DFT results

When Ba3In2O6 (space group I4/mmm) is calculated with r2SCAN meta-GGA, the G is 42 GPa and the modulus of elasticity in tension is 110 GPa.

When CoIn6Ir (space group Cmmm, orthorhombic) is calculated with r2SCAN meta-GGA, the G is 50 GPa and the modulus of elasticity in tension is 126 GPa.

When CuO6Sc3 (space group R-3, rhombohedral) is calculated with r2SCAN meta-GGA, the G is 80 GPa and the modulus of elasticity in tension is 208 GPa.

We ran r2SCAN+rVV10 on Hg11Cd15Te20Se6 (space group R3m) and found that its G is 12 GPa and its modulus of elasticity in tension is 32 GPa.

When orthorhombic Bi2Se3 (space group Pnma) is calculated with r2SCAN+D4, the G is 12 GPa and the modulus of elasticity in tension is 31 GPa. Experimentally, Bi2Se3 (R-3m) has a Young's modulus of 58.6 GPa (film, polycrystalline, (00l)-textured, nanoindentation).

We ran r2SCAN meta-GGA on Ge16Hf15Nb (space group Cm, monoclinic) and found that its G is 72 GPa and its modulus of elasticity in tension is 184 GPa.

We ran r2SCAN+U+rVV10 on Cu3Mn2O6Ta (space group C2/m, monoclinic) and found that its G is 36 GPa and its modulus of elasticity in tension is 100 GPa.

We ran r2SCAN meta-GGA on Ag5Al6O12 (space group P-62m, hexagonal) and found that its G is 53 GPa and its modulus of elasticity in tension is 144 GPa.

We ran r2SCAN+U on copper peroxide (space group Pbca, orthorhombic) and found that its G is 56 GPa and its modulus of elasticity in tension is 145 GPa.

When O4Pd2Tl (space group I4_1/a, tetragonal) is calculated with r2SCAN meta-GGA, the G is 55 GPa and the modulus of elasticity in tension is 146 GPa.

We ran r2SCAN+rVV10 on AlZr3Ge2Te3 (space group P3m1) and found that its G is 29 GPa and its modulus of elasticity in tension is 74 GPa.

When InPtTe (space group R-3m, rhombohedral) is calculated with r2SCAN+rVV10, the G is 9 GPa and the modulus of elasticity in tension is 26 GPa.

When C7Cs4Hf10O14Zr4 (space group R3, rhombohedral) is calculated with r2SCAN meta-GGA, the G is 42 GPa and the modulus of elasticity in tension is 111 GPa.

We ran r2SCAN+rVV10 on Bi2Ca6S9 (space group Cmcm, orthorhombic) and found that its G is 30 GPa and its modulus of elasticity in tension is 78 GPa.

When Al2GeTe (space group I-42d) is calculated with r2SCAN+rVV10, the G is 33 GPa and the modulus of elasticity in tension is 82 GPa.

When Hg2N3Ti4 (space group P-3m1, trigonal) is calculated with r2SCAN meta-GGA, the G is 68 GPa and the modulus of elasticity in tension is 179 GPa.

When BiSb3Sc4 (space group Pm-3m, cubic) is calculated with r2SCAN+rVV10, the G is 41 GPa and the modulus of elasticity in tension is 103 GPa.

When Pd8Te (space group I4/mmm, tetragonal) is calculated with r2SCAN meta-GGA, the G is 30 GPa and the modulus of elasticity in tension is 84 GPa.

When O8V2W (space group P-3m1, trigonal) is calculated with r2SCAN+D4, the G is 24 GPa and the modulus of elasticity in tension is 60 GPa.

We ran r2SCAN+rVV10 on SnNb2O6 (space group C2/c) and found that its G is 61 GPa and its modulus of elasticity in tension is 156 GPa.

We ran r2SCAN meta-GGA on AgBa3Pb3 (space group C2/m, monoclinic) and found that its G is 17 GPa and its modulus of elasticity in tension is 41 GPa.

When MgZn3O4 (space group Cm) is calculated with r2SCAN meta-GGA, the G is 44 GPa and the modulus of elasticity in tension is 120 GPa.

When FNb2O7Ta (space group Pmmn, orthorhombic) is calculated with r2SCAN meta-GGA, the G is 58 GPa and the modulus of elasticity in tension is 153 GPa.

We ran r2SCAN+rVV10 on PbNd3Sb4Se4S8 (space group P1) and found that its G is 22 GPa and its modulus of elasticity in tension is 57 GPa.

We ran r2SCAN meta-GGA on AgIrO3 (space group Pn-3, cubic) and found that its G is 22 GPa and its modulus of elasticity in tension is 61 GPa.

When AsCoMn (space group Pnma, orthorhombic) is calculated with r2SCAN meta-GGA, the G is 66 GPa and the modulus of elasticity in tension is 160 GPa.

When Heusler GaRu2Ti is calculated with r2SCAN meta-GGA, the G is 99 GPa and the modulus of elasticity in tension is 259 GPa.

We ran r2SCAN+rVV10 on NdSI (space group P4/nmm) and found that its G is 14 GPa and its modulus of elasticity in tension is 37 GPa.

When Co2NiSi6 (space group Immm, orthorhombic) is calculated with r2SCAN meta-GGA, the G is 86 GPa and the modulus of elasticity in tension is 225 GPa.

When CePt12 (space group I4/mmm, tetragonal) is calculated with DFT (PBEsol), the G is 43 GPa and the modulus of elasticity in tension is 121 GPa.

We ran DFT (PBEsol) on Zr2ON2 (space group C2/c) and found that its G is 86 GPa and its modulus of elasticity in tension is 226 GPa.

We ran r2SCAN meta-GGA on In6Li6Mg6SeTe17 (space group P1, triclinic) and found that its G is 12 GPa and its modulus of elasticity in tension is 32 GPa.